r2SCAN gives MgSi2CN2 [Cc] a ΔEf of -0.93 eV per atom.

r2SCAN predicts that Ba4Mn2ScSbO10F [I41md] has a ΔEf of -2.81 eV per atom.

r2SCAN gives HfTiN [Cmmm] a volume of 13.8 Å³/atom.

r2SCAN+U gives AlCr7O12 [R3] a ΔEf of -2.50 eV per atom.

r2SCAN+rVV10 predicts that Zn2Nb2Se5 [P3] has a volume of 21.7 Å³/atom.

r2SCAN predicts that Ta7Si [Cmcm] has a crystallographic density Dx of 15.29 g/cm^3, a decomposition energy (negative if stable) of 61 meV per atom, a cohesive energy (E_coh) of 7.73 eV per atom and a total DOS at the Fermi energy of 0.88 per eV per atom.

r2SCAN predicts that In3WO6 [Pm] has a volume of 16.1 Å³/atom.

HSE06 predicts that AgTiF6 [P-1] has a computed energy band gap of 2.95 eV.